Calculated properties

Formula & Space group & Case & experiment & Functional & Result \\
\hline
Ir$_3$YLaSi & No. 166 & - & - & r²SCAN & shear modulus 56 GPa; elastic modulus 152 GPa \\
CrNiCu$_2$O$_4$ & No. 10 & - & - & r2SCAN+U & magnetic moment per atom 0.50 μB per atom \\
LaIrPt & P213 & - & - & r²SCAN & calculated density 12.23 g/cc; energy above the convex hull of competing phases 373 meV per atom; E$_{coh}$ per atom 6.18 eV per atom; density of states at the Fermi energy 0.74 per eV per atom \\
CdLa$_2$O$_4$ & No. 12 & - & - & derived from the RPA on the volume (on PBEsol's orbitals) & density (RPA) 6.13 g/cc \\
MoAl5 & R-3c & - & - & r²SCAN & magnetic moment per atom 0.00 μB per atom \\
Ga3CoTb8 & P63mc & - & - & r²SCAN & mean atomic volume 25.1 Å3/atom \\
FeMn$_2$NaO$_6$ & No. 8 & - & - & GGA-PBE & calculated energy gap 0.07 eV \\
SnMg$_2$F$_6$ & No. 162 & - & - & r²SCAN & mean atomic volume 13.5 Å3/atom \\
NaHF$_2$ & No. 87 & NSP calculation & NaHF2 (R-3m): formation enthalpy = -906 kJ/mol (298 K) & GGA-PBE & formation energy per atom -2.21 eV per atom \\
MoVNF$_5$ & No. 103 & - & - & HSE & E$_g$^HSE06 2.32 eV \\
Sc2Al4O9 & P-3c1 & - & - & r²SCAN & mean atomic volume 9.6 Å3/atom \\
Te3SeO8 & P-1 & - & - & r2SCAN+D4 & calculated density 5.55 g/cc; energy above the convex hull of competing phases -5 meV per atom \\